Calculated properties

Formula  Space group  Case  Method  Remark  Result
TiF2 adsorbed on Si-terminated C49-TiSi2(021) (axes a < c < b)  -  -  RPBE//rev-vdW-DF2  the same calculation in rev-vdW-DF2 missed its lab check; the surface itself rearranges  formation energy (reference species: Ti(s), HF(g), H₂(g)) -3.47 eV
VSi2  P6222  (11-21) surface, outer planes as cut: VSi2/Si/VSi/VSi2 at depths of 0.0/0.3/0.4/1.8 Å  r2SCAN+rVV10//rev-vdW-DF2  not checked against measurements  E_surf 2.9 J m⁻²
F occupying the oxygen site in amorphous 1:3:6 In-Ga-Zn oxide  -  fourfold O site in the pristine host, with Ga at 1.84 Å and Zn at 1.99, 2.01 and 2.07 Å  r2SCAN  a learned potential made the glass; not checked against measurements; one site in one model  energy of reaction of ½F₂ with the oxygen vacancy of charge 0 to give a filled site of charge +1 (Fermi level at the bottom of the conduction band, negative if energetically favourable) -4.89 eV; energy of reaction of ½F₂ with the oxygen vacancy of charge +2 to give a filled site of charge +1 (Fermi level at the bottom of the conduction band, negative if energetically favourable) -4.60 eV
Si(001)-(2×1):Cl  -  reaction SiH4(g) + Cl* → H* + SiH3Cl(g) (exchange with a surface group; the two bonds swap partners) at a surface Ge atom next to Ge, surface supercell of 2.36 nm²  r2SCAN+rVV10  not checked against measurements  energy of adsorption before reaction, with negative values for bound states -0.13 eV
Al₃Ti (titanium trialuminide)  I4/mmm, #139  Nᵢ defect, D0₂₂ phase  LAK + defect scattering theory  not checked against measurements  isotropic average of the dilute-limit defect resistivity per at.% 8.66 μΩ cm per at.%
bare Rh(111)  -  C atom (bonded to H and 2 O) of intact adsorbed HCOOH, coverage 1.01 per nm²  r2SCAN ΔSCF on r2SCAN+rVV10 geometries  not checked against measurements; at best metastable, as a reacted form is lower  E_B(C 1s) + φ(adsorbate-free surface) − E_B(C 1s of gaseous HCOOH, site bonded to H and 2 O) -3.07 eV; initial-state part of the C 1s shift (relative to C bonded to H and 2 O in gaseous HCOOH, after adding the adsorbate-free surface's work function) 1.34 eV; final-state (screening) part of the C 1s shift (relative to C bonded to H and 2 O in gaseous HCOOH, after adding the adsorbate-free surface's work function) -4.41 eV
β-trisilicon tetranitride  -  Cᵢ defect, charge +1, spin 1/2, about C1 symmetry, nucleus: Si with 4 N at 1.70 to 1.73 Å, 2.54 Å from the atom with the most spin  HSE06  the isotropic part lacks core polarization  ²⁹Si Fermi contact term -81.4 MHz; anisotropic HF interaction constant b for ²⁹Si (defined by A∥ = a + 2b) -5.47 MHz
ZrF₄(100) in the β phase  -  reaction Zr(CH3)3* + F* + Al(CH3)3(g) → Zr(CH3)4* + AlF(CH3)2(g) at a top Zr atom (originally bonded to 6 F), cell area 1.54 nm²  RPBE//r2SCAN+rVV10  not checked against measurements  energy of reaction for ligand uptake 1.09 eV
non-crystalline Si₄O₅N₂  -  one NH3 molecule, most favorable site in one cell, center to nearest glass atom 2.43 Å before insertion, shortest contact after insertion 1.84 Å for N–Si  r2SCAN+rVV10  not checked against measurements; a learned potential made the glass; bonds of the glass change  energy of solution from the gas phase (negative if energetically favourable) -2.01 eV; ZPE correction to the solution energy 0.16 eV
CH₃OH(ads) → CH₂OH(ads) + H(ads) on Si-terminated RhSi(011) (MnP type, axes b < a < c)  -  -  RPBE//rev-vdW-DF2  -  activation energy from the adsorbed reactant 1.62 eV; E_TS − E(gas-phase reactant) 1.30 eV
gaseous Se(NH2)⁻  -  singlet, anion of: amidoselenium  ωB97X-D3(BJ)  -  harmonic frequency ω_1 (of 6 modes, lowest first) 576 cm^-1; harmonic frequency ω_2 (of 6 modes, lowest first) 886 cm^-1; harmonic frequency ω_3 (of 6 modes, lowest first) 997 cm^-1; harmonic frequency ω_4 (of 6 modes, lowest first) 1590 cm^-1; harmonic frequency ω_5 (of 6 modes, lowest first) 3491 cm^-1; harmonic frequency ω_6 (of 6 modes, lowest first) 3572 cm^-1
WSi₂ (tungsten silicide)  I4/mmm, #139  Cᵢ defect  PBEsol + defect scattering theory  not checked against measurements; only the initial slope, as a whole at.% may add far less; may not be converged with the cell's size; another form has nearly the same energy  isotropic average of the dilute-limit defect resistivity per at.% 53.2 μΩ cm per at.%